First-principles data

| Formula | Symmetry | System | Method | Remark | Result |
|---|---|---|---|---|---|
| amorphous oxide with a metal composition of In:Ga:Zn = 2:1:1 | - | Zn atom (neighbours O at 1.89, 2.11, 2.15 and 2.15 Å; H at 1.85 Å; nearest metal Ga at 2.89 Å; 1.85 Å from the defect) at an O vacancy holding two H (charge +2; as one H on metal and a hydroxyl; the missing O was bonded to 2 In and 2 Zn; nearest metals Zn at 1.9 Å, In at 2.2 Å, In at 2.2 Å, Zn at 2.6 Å and Zn at 3.5 Å) | r2SCAN meta-GGA | such values missed their lab check; a learned potential made the glass; the sign means little, as η is near 1 | quadrupole coupling C_Q of ⁶⁷Zn 24.7 MHz; field-gradient asymmetry η 0.95 |
| CaAgBi | P6₃/mmc | DFT-r2SCAN optimised crystal structure | LAK | without dispersion, so weakly bound layers or chains may lie too far apart; its Fermi surface is small, so slight doping could change this greatly | mean Fermi velocity 3.86 ×10⁵ m/s |
| the aqueous cleavage of the Si-O bond of Si(OH)3-OGe(OH)3 (a cluster model of SiGe's oxide) by HF | - | 3 further explicit waters, etchant at 1 mol/L, associative path | ωB97M-V/SMD//B3LYP-D4 | this method missed its lab check; the change with temperature is unreliable | Gibbs energy barrier at 80 °C (largest rise from the reactants or any minimum reached first) 59.3 kJ/mol; log10 of the Eyring rate per bond in s⁻¹ (80 °C, 1 mol/L of etchant) 4.1 |
| carbon-doped oxide (SiCOH) with two CH3 for every three Si (amorphous Si₂₇C₁₈O₄₅H₅₄ model) | - | reaction Si-O + NH3 → Si-NH2 + H-O of one molecule with one Si-O bond, for one 1.63 Å Si–O bond chosen for its low-energy transition state, attacked Si coordinated by 4 O, leaving O by 2 Si, Si–O–Si angle 126° | PBE0-D3(BJ) on r²SCAN+rVV10 geometries | the glass is a bond-switching model | calculated gap of the cell at Γ (before the molecule comes) 7.88 eV; calculated gap of the cell at Γ (with the molecule beside it, before it reacts) 6.72 eV; calculated gap of the cell at Γ (at the transition state) 7.05 eV; calculated gap of the cell at Γ (in the product) 7.47 eV |